Simulation summary

crystal, space group, system, theory, mean distance from Ta to its 12 nearest neighbours [Å]
TaNbRu2Co2Pt2, Pmmm, "m/n superlattice, m = 2, n = 2", r²SCAN, 2.704